With hybrid DFT (HSE06), we obtain for a (101)-oriented orthorhombic BiPS4 surface (#73) (terminated by BiS4 over S, from the bulk band edges) an EA of 4.24 eV.